Computed values

Zr2Ag (space group I4/mmm), v_Zr⁰, 27-atom cell, Ag-rich growth conditions
functional: PBE
defect formation energy: 2.28 eV